Computed values

Compound, Space group, Method, Result
CaAgIn6, P4/mmm, r²SCAN, maximum ρλ over the transport axes 20.3 ×10⁻¹⁶ Ω m²
NbCoNaSe3, "P21/m, monoclinic", r²SCAN shifted to the HSE06 gap, calculated absorption onset relative to the band gap 0.14 eV; photon energy hν at the 10 per micron onset of direct absorption 1.40 eV; coefficient of direct absorption for 589 nm light 26 per μm; ideal solar cell efficiency for a 0.5 μm thick absorber with direct absorption only 27.6 %
Cu3GeSe2S2, "Fmm2, orthorhombic", r²SCAN, electric field gradient V_zz at Ge 0.25 ×10²¹ V/m²; EFG asymmetry (Ge) 0.38; magnitude of e²qQ/h at the Ge site 1.18 MHz; highest nuclear quadrupole resonance frequency of germanium 0.194 MHz; electric field gradient V_zz at Se 27.5 ×10²¹ V/m²; EFG asymmetry (Se) 0.09
orthorhombic InLiSe2, -, r²SCAN+rVV10, electric field gradient V_zz at Li 0.014 ×10²¹ V/m²; EFG asymmetry (Li) 0.49; magnitude of e²qQ/h at the Li site 0.013 MHz; highest nuclear quadrupole resonance frequency of lithium 0.007 MHz; electric field gradient V_zz at In -0.64 ×10²¹ V/m²; EFG asymmetry (In) 0.71
Mo3Cu2YbO12, "P21/m, monoclinic", r²SCAN+U, reflectance at 450 nm 17 %; reflectance at 550 nm 15 %; reflectance at 633 nm 18 %; reflectance at 650 nm 18 %
Ag2SrGeSe4, "I222, orthorhombic", r²SCAN+rVV10, elastic tensor component C11 100 GPa; elastic tensor component C12 45.3 GPa; elastic tensor component C13 35.0 GPa; elastic tensor component C22 53.1 GPa; elastic tensor component C23 30.5 GPa; elastic tensor component C33 52.1 GPa
Rh6MnMo5, "Cmmm, orthorhombic", r²SCAN, maximum sphere-projected spin moment 3.64 Bohr magnetons
C14H19NO5S, "P21, monoclinic", r²SCAN + spin-orbit coupling, spin splitting ΔE_VB 0.00 meV; conduction-band spin splitting 0.00 meV
InCu2Te3, "Imm2, orthorhombic", r²SCAN+rVV10, plasma energy 3.35 eV; Fermi-surface rms average of v_F 5.41 ×10⁵ m/s; ρ_0 × λ 24.6 ×10⁻¹⁶ Ω m²; minimum plasma energy ħω_p 3.04 eV; Drude plasma energy (maximum over directions) 3.61 eV; ρλ product along the best axis 21.5 ×10⁻¹⁶ Ω m²
Mg4La5Sr, "P4/mmm, tetragonal", r²SCAN, La–Mg nearest-neighbor distance 3.42 angstrom; Sr–Sr nearest-neighbor distance 4.00 angstrom
Pt3Ca2O8, "C2/m, monoclinic", r²SCAN, distance to the convex hull 19 meV/atom; cohesive energy 4.90 eV per atom; mass per unit volume 7.74 g/cm³; ΔE_f with SOC -1.546 eV per atom
Ti2CAs, P63/mmc, r²SCAN, electric field gradient V_zz at As -11.4 ×10²¹ V/m²; EFG asymmetry (As) 0.00; magnitude of e²qQ/h at the As site 85.9 MHz; highest nuclear quadrupole resonance frequency of arsenic 42.9 MHz
Y3GaOS, P21/m, r²SCAN, average interband ε₂ between 800 and 2500 nm 14
Mn3Se2S4, P3m1, r²SCAN+rVV10, maximum ρλ over the transport axes 109 ×10⁻¹⁶ Ω m²; current spin polarisation P 98 %
ZnRu2Y4, "R-3m, rhombohedral", r²SCAN, enthalpy of formation -0.31 eV per atom
Ta2K4S11, "P-1, triclinic", r²SCAN, r²SCAN energy gap without spin-orbit interaction 1.94 eV
V3WFe2, Cmmm, r²SCAN, maximum ρλ over the transport axes 12.4 ×10⁻¹⁶ Ω m²; current spin polarisation P -30 %
Ga2LiRbCl8, "R-3, rhombohedral", r²SCAN+rVV10, electric field gradient V_zz at Rb 0.22 ×10²¹ V/m²; EFG asymmetry (Rb) 0.00; magnitude of e²qQ/h at the Rb site 0.723 MHz; highest nuclear quadrupole resonance frequency of rubidium 0.362 MHz; electric field gradient V_zz at Li -0.009 ×10²¹ V/m²; EFG asymmetry (Li) 0.00
RhCoCr2, "Pmmm, orthorhombic", r²SCAN, interband contribution to ε_2 at 3 eV 22; interband contribution to ε_2 at 5 eV 8.0
HfTeO5, "C2/c, monoclinic", r²SCAN, bulk-to-shear modulus ratio 1.85; longitudinal sound velocity 7.04 km s⁻¹; shear sound velocity 3.94 km s⁻¹; mean acoustic wave velocity 4.39 km s⁻¹; θ_Debye 563 K; κ_min 1.5 W/(m·K)
Ag3Pd2La2, "C2/m, monoclinic", r²SCAN, enthalpy of formation -0.51 eV per atom
V6P2N, C2/m, r²SCAN, unscreened free-carrier plasma energy ħω_p 3.38 eV; minimum unscreened plasma energy over polarizations 3.02 eV; lowest plasmon energy ħω_pl 21.16 eV; −ε_1/ε_2 at 633 nm 0.04; solar absorptance of an opaque sample 39 %; VLT (10 nm film) 19 %
Pd3MnBa2Sb4, "P-4m2, tetragonal", r²SCAN+rVV10, net magnetic moment μ 0.00 μB per atom
GdOs3O9, P21/m, r²SCAN, Gd-projected spin moment magnitude from a calculation with spin-orbit coupling 6.84 Bohr magnetons
Sn3Sr, "R-3m, rhombohedral", r²SCAN, plasma energy 3.35 eV; Fermi-surface rms average of v_F 5.69 ×10⁵ m/s; ρ_0 × λ 27.7 ×10⁻¹⁶ Ω m²; minimum plasma energy ħω_p 3.26 eV; Drude plasma energy (maximum over directions) 3.51 eV; ρλ product along the best axis 25.7 ×10⁻¹⁶ Ω m²
YbFe(PO4)2, C2/m, HSE, maximum absolute site-projected moment within Fe spheres 4.04 Bohr magnetons; maximum absolute site-projected moment within Yb spheres 0.98 Bohr magnetons
ordered MgTe0.5S0.5, "R3m, rhombohedral", r²SCAN, r²SCAN energy gap without spin-orbit interaction 2.11 eV
CaBa2F8, "Cm, monoclinic", r²SCAN, G-modulus 24.6 GPa; elastic modulus 64.4 GPa; Poisson ratio 0.31; mass per unit volume 4.60 g/cm³; bulk modulus B 54.3 GPa; universal elastic anisotropy (A_U) 0.77
Al4Pt3Ca2Ge, "P-4m2, tetragonal", r²SCAN, enthalpy of formation -0.92 eV per atom
UAc2Na3Se6, "C2/m, monoclinic", r²SCAN+rVV10, volume 28.9 Å^3/atom
Mo3Nb2Hf, "P4/mmm, tetragonal", r²SCAN, bulk modulus B_0 198 GPa
OsLaNaH6, "F-43m, cubic", r²SCAN + spin-orbit coupling, split-off energy Δ_so 0.40 eV; spin splitting ΔE_VB 0.00 meV; conduction-band spin splitting 14 meV; conduction-band spin-splitting coefficient α 0.20 eV Å